First-principles data

bare Mo(110) slab, surface Mo atom (bonded to 10 Mo, and to Si of the adsorbate; level with the adsorbate-free surface's top heavy atom; one of 2 alike) beside the adsorbed product of the step SiMe3* → SiMe2* + Me* (earlier: SiMe3(NMe2) dissociates at its bond to NMe2), coverage 0.89 per nm² | r²SCAN ΔSCF on r²SCAN+rVV10 geometries (remark: its lab check passed, but had no case like this; the product may have lower forms) | core-level Mo 3d5/2 binding energy (from the Fermi level, calibrated to one measured line) 227.63 eV | core-level Mo 3d5/2 binding-energy shift (relative to the substrate's own line) -0.26 eV | initial-state part of the Mo 3d5/2 shift (relative to the substrate's own line) -0.21 eV | final-state (screening) part of the Mo 3d5/2 shift (relative to the substrate's own line) -0.05 eV